| crystal | symmetry | case | theory | cell volume per atom [Å³/atom] |
|---|---|---|---|---|
| Li2H6SO3 | Amm2 | - | SevenNet-0+D3(BJ) (machine-learned potential) | 9.0 |
| MoCr5 | C2/m | - | r²SCAN | 12.1 |
| W2SSe3 | P-3m1 | - | r2SCAN+rVV10 | 20.2 |
| LaMnSbO6 | P312 | - | GGA-PBEsol | 13.1 |
| Sc2Ni5RhB4 | Cmmm | - | PET-OMat-S (machine-learned potential) | 10.9 |
| MgZr2Cu | P4mm | - | WC | 19.3 |
| BaRh2Sn | R-3m | +0.75% uniaxial strain along [0001] | r²SCAN | 25.5 |
| Au3TaS3Te | R3m | - | GGA-PBEsol | 26.0 |